Crystal  Symmetry  Method  CIE L*  Redness (a*)  CIE b*  C*ab
Hf6RhSe2  P-62m  DFT-r2SCAN  80  1  3  3
Sr₂NiIr₃Sb₄  P-4m2, tetragonal  DFT-r2SCAN  73  1  5  5
Sr₂ZnGa₃Al₄  P-4m2, tetragonal  DFT-r2SCAN  80  0.00  -3  4
Rh6Zn2B  Fm-3m  DFT-r2SCAN  86  1  9  9
Cu₂AlGeTe₄  I-42m, tetragonal  r2SCAN+rVV10  60  1  -7  7
Dy3Ni6Si2  Im-3m  DFT-r2SCAN  85  -5  16  17
La₈Zn₂Al  C2/m, monoclinic  DFT-r2SCAN  86  -1  2  2
Ag₆InGa₂  P-1, triclinic  DFT-r2SCAN  88  0.00  1  1
AlTa₇N₈  Fm-3m, cubic  DFT-r2SCAN  92  0.00  6  6
LiCd3  P63/mmc  DFT-r2SCAN  93  -1  3  3
CoPt  Pmma, orthorhombic  DFT-r2SCAN  85  0.00  3  3
Y3Pt5  Cmmm  DFT-r2SCAN  79  1  7  7
Sr3Pd2Sn3  Cmcm  DFT-r2SCAN  76  -3  3  4
BaPtAs  P-6m2, hexagonal  r2SCAN+rVV10  77  0.00  16  16
Sr₂Ag₄Ga₃Sn  P-4m2, tetragonal  DFT-r2SCAN  86  -1  8  8
Hf2Ti3N4  P-3m1  DFT-r2SCAN  77  4  10  11
Rh₂ZnGe  Fm-3m, cubic  DFT-r2SCAN  76  -5  0.00  5
Y₂ZnSi₃  Imm2, orthorhombic  DFT-r2SCAN  78  -1  3  3
Ta₂Ni₉Al  P4/mmm, tetragonal  DFT-r2SCAN  82  0.00  0.00  1
Ni₇InGe₂  I4/mmm, tetragonal  DFT-r2SCAN  80  2  8  8
Mg₅Rh₄Au  P4/mmm, tetragonal  DFT-r2SCAN  83  0.00  2  2
Pt5TlP  P4/mmm  DFT-r2SCAN  81  -2  1  2
HfMoCo₄  F-43m, cubic  DFT-r2SCAN  81  3  0.00  3
Rh₃SbTe  Pmc2₁, orthorhombic  DFT-r2SCAN  79  -1  3  3
LaCoGa  P21/c  DFT-r2SCAN  76  0.00  2  2
Y4RuAu  C2/c  DFT-r2SCAN  74  0.00  3  3
Sc2Ni5AlB2  P4/mbm  DFT-r2SCAN  71  4  3  6
Ta3Nb2W3  Immm  DFT-r2SCAN  79  1  2  2
La₂Cu₁₅Zn₂  R-3m, rhombohedral  DFT-r2SCAN  83  3  6  7
G-phase Ti₆Ni₁₆Ge₇  -  DFT-r2SCAN  79  3  1  3
Ti6ZnGa2  C2/m  DFT-r2SCAN  80  -2  2  3
Sc₂PtIn₈  P4/mmm, tetragonal  DFT-r2SCAN  83  0.00  2  2